Calculated properties

HISS predicts that an ordinary Si-Si bond with an additional hydrogen atom close to the interface between SiO2 and Si0.5Ge0.5(001) coherently strained to Si (1.6 angstroms inside the Si0.5Ge0.5 from interface 1) (remark: one site in one model; a metastable level in HSE06; its depth differs with its charge; the same calculation in HSE06 missed its lab check) has a thermodynamic charge-state transition energy (+1/0) from the valence band top of Si0.5Ge0.5 of 0.55 eV and a thermodynamic charge-state transition energy (0/-1) from the valence band top of Si0.5Ge0.5 of 0.58 eV. binary-encounter-Bethe (BEB) theory on G0W0 levels//ωB97X-D3(BJ) gives gaseous BiH3 (name: bismuth trihydride) (remark: this method missed its lab check) a maximum of the total ionization cross section σ_ion(E) for electron collisions of 6.54 Å².